First-principles data

AuSn4(001) (Ccce)/La2Pd2O5(100) (P42/m) stack by r2SCAN+rVV10 (remark: this method failed a lab check: work of separation) -> work of separation 0.89 J/m²